{"formula": "bare monoclinic HfO2(-111)", "case": "surface Hf atom (bonded to 6 O, and to Si of the adsorbate; 1.3 Å below the adsorbate-free surface's top heavy atom) beside reacted Si2H6 (split into SiH3 (on O) and SiH3 (on Hf)), coverage 0.76 per nm²", "xc": "r2SCAN on r2SCAN+rVV10 geometries", "remark": "other products may be lower", "ground-state partial charge on Hf from Bader analysis [e]": 2.52, "Bader charge on core-ionised Hf, counting the hole's positive charge [e]": 2.52}